Computed values

Compound  Space group  Functional  Result
C19H12BrN3O2  P-1, triclinic  r2SCAN+rVV10  field gradient Vzz (Br) 72.4 ×10²¹ V/m²; field gradient's asymmetry (Br) 0.12; quadrupole coupling size (Br) 540 MHz; highest NQR line (Br) 271 MHz
Sc2RuSi2  C2/m  DFT-r2SCAN  field gradient Vzz (Ru) 4.41 ×10²¹ V/m²; field gradient's asymmetry (Ru) 0.68; quadrupole coupling size (Ru) 49.0 MHz; highest NQR line (Ru) 13.7 MHz
SrP7  P21/c  DFT-r2SCAN  field gradient Vzz (Sr) 3.14 ×10²¹ V/m²; field gradient's asymmetry (Sr) 0.14; quadrupole coupling size (Sr) 23.1 MHz; highest NQR line (Sr) 3.85 MHz
C2H4ONF  P-1  r2SCAN+rVV10  field gradient Vzz (O) -12.7 ×10²¹ V/m²; field gradient's asymmetry (O) 0.66; quadrupole coupling size (O) 7.83 MHz; highest NQR line (O) 2.19 MHz; field gradient Vzz (N) -5.64 ×10²¹ V/m²; field gradient's asymmetry (N) 0.34
SrCa2GaN  P4/mmm  r2SCAN+rVV10  field gradient Vzz (Sr) -15.8 ×10²¹ V/m²; field gradient's asymmetry (Sr) 0.25; quadrupole coupling size (Sr) 117 MHz; highest NQR line (Sr) 19.4 MHz; field gradient Vzz (Ca) -10.4 ×10²¹ V/m²; field gradient's asymmetry (Ca) 0.09
Ca3Pd3Zn  Cmcm, orthorhombic  DFT-r2SCAN  field gradient Vzz (Zn) 8.39 ×10²¹ V/m²; field gradient's asymmetry (Zn) 0.56; quadrupole coupling size (Zn) 24.8 MHz; highest NQR line (Zn) 7.04 MHz
YZr2B6  P6/mmm  DFT-r2SCAN  field gradient Vzz (Y) 1.62 ×10²¹ V/m²; field gradient's asymmetry (Y) 0.00; field gradient Vzz (Zr) 3.88 ×10²¹ V/m²; field gradient's asymmetry (Zr) 0.00; quadrupole coupling size (Zr) 16.5 MHz; highest NQR line (Zr) 4.96 MHz
MnAu3  P63/mmc  DFT-r2SCAN  field gradient Vzz (Mn) -0.73 ×10²¹ V/m²; field gradient's asymmetry (Mn) 0.20; quadrupole coupling size (Mn) 5.85 MHz; highest NQR line (Mn) 1.74 MHz
SrYIn6  P4/mmm  DFT-r2SCAN  field gradient Vzz (Sr) 1.21 ×10²¹ V/m²; field gradient's asymmetry (Sr) 0.00; quadrupole coupling size (Sr) 8.92 MHz; highest NQR line (Sr) 1.49 MHz; field gradient Vzz (Y) -2.07 ×10²¹ V/m²; field gradient's asymmetry (Y) 0.00
Cs4NaHf3H2F19  P2_1/m, monoclinic  DFT-r2SCAN  field gradient Vzz (Na) 0.99 ×10²¹ V/m²; field gradient's asymmetry (Na) 0.51; quadrupole coupling size (Na) 2.48 MHz; highest NQR line (Na) 1.30 MHz
HfNbMo  Imma, orthorhombic  DFT-r2SCAN  field gradient Vzz (Hf) 1.14 ×10²¹ V/m²; field gradient's asymmetry (Hf) 0.01; quadrupole coupling size (Hf) 92.9 MHz; highest NQR line (Hf) 19.9 MHz; field gradient Vzz (Nb) 2.87 ×10²¹ V/m²; field gradient's asymmetry (Nb) 0.20
Ba2La3NpN6  C2/m  DFT-r2SCAN  field gradient Vzz (Ba) 11.2 ×10²¹ V/m²; field gradient's asymmetry (Ba) 0.49; quadrupole coupling size (Ba) 63.9 MHz; highest NQR line (Ba) 33.2 MHz
V4GeAsN2  P-6m2, hexagonal  DFT-r2SCAN  field gradient Vzz (Ge) -19.7 ×10²¹ V/m²; field gradient's asymmetry (Ge) 0.00; quadrupole coupling size (Ge) 93.2 MHz; highest NQR line (Ge) 15.5 MHz; field gradient Vzz (As) -11.9 ×10²¹ V/m²; field gradient's asymmetry (As) 0.00
Co2RuInC  P4/mmm, tetragonal  DFT-r2SCAN  field gradient Vzz (C) -0.63 ×10²¹ V/m²; field gradient's asymmetry (C) 0.00
BaCa2Zn2Si2  R-3m, rhombohedral  DFT-r2SCAN  field gradient Vzz (Si) -1.43 ×10²¹ V/m²; field gradient's asymmetry (Si) 0.00
AgScS2  P-3m1, trigonal  DFT-r2SCAN  field gradient Vzz (Ag) -0.94 ×10²¹ V/m²; field gradient's asymmetry (Ag) 0.00; field gradient Vzz (Sc) -0.013 ×10²¹ V/m²; field gradient's asymmetry (Sc) 0.00; quadrupole coupling size (Sc) 0.068 MHz; highest NQR line (Sc) 0.015 MHz
Zn2In3Ga4  C2/m  DFT-r2SCAN  field gradient Vzz (Zn) 3.55 ×10²¹ V/m²; field gradient's asymmetry (Zn) 0.59; quadrupole coupling size (Zn) 10.5 MHz; highest NQR line (Zn) 2.97 MHz
CuMn2Fe3(PO4)6  P1, triclinic  r2SCAN+U  field gradient Vzz (Cu) 1.61 ×10²¹ V/m²; field gradient's asymmetry (Cu) 0.92; quadrupole coupling size (Cu) 8.55 MHz; highest NQR line (Cu) 4.84 MHz
RhAsSe  P2_13, cubic  DFT-r2SCAN  field gradient Vzz (Rh) -4.50 ×10²¹ V/m²; field gradient's asymmetry (Rh) 0.00; field gradient Vzz (As) 23.7 ×10²¹ V/m²; field gradient's asymmetry (As) 0.00; quadrupole coupling size (As) 178 MHz; highest NQR line (As) 89.2 MHz
Y8SnSb5  I-4  r2SCAN+rVV10  field gradient Vzz (Sn) 5.46 ×10²¹ V/m²; field gradient's asymmetry (Sn) 0.00
BaBiInBr6  P-31c, trigonal  r2SCAN+rVV10  field gradient Vzz (Ba) 5.09 ×10²¹ V/m²; field gradient's asymmetry (Ba) 0.00; quadrupole coupling size (Ba) 29.0 MHz; highest NQR line (Ba) 14.5 MHz; field gradient Vzz (Bi) 1.64 ×10²¹ V/m²; field gradient's asymmetry (Bi) 0.00
Ti2Pd9Sn  P4/mmm, tetragonal  DFT-r2SCAN  field gradient Vzz (Ti) 0.09 ×10²¹ V/m²; field gradient's asymmetry (Ti) 0.00; quadrupole coupling size (Ti) 0.520 MHz; highest NQR line (Ti) 0.111 MHz; field gradient Vzz (Sn) 1.36 ×10²¹ V/m²; field gradient's asymmetry (Sn) 0.00
SrPb2(BO3)2  P-3, trigonal  r2SCAN+rVV10  field gradient Vzz (Sr) -6.39 ×10²¹ V/m²; field gradient's asymmetry (Sr) 0.00; quadrupole coupling size (Sr) 47.2 MHz; highest NQR line (Sr) 7.86 MHz; field gradient Vzz (Pb) -34.9 ×10²¹ V/m²; field gradient's asymmetry (Pb) 0.00
Sc2BiN  P4/nmm, tetragonal  DFT-r2SCAN  field gradient Vzz (Bi) 9.92 ×10²¹ V/m²; field gradient's asymmetry (Bi) 0.00; quadrupole coupling size (Bi) 101 MHz; highest NQR line (Bi) 16.9 MHz; field gradient Vzz (N) -1.17 ×10²¹ V/m²; field gradient's asymmetry (N) 0.00